First-principles data

1. grain boundary diffusion of O in bcc Nb along the Σ5(210)[001] symmetric tilt boundary: DFT-PBEsol (remark: the same calculation in r2SCAN missed its lab check) segregation energy from its most stable site in bulk Nb (negative if bound) -0.47 eV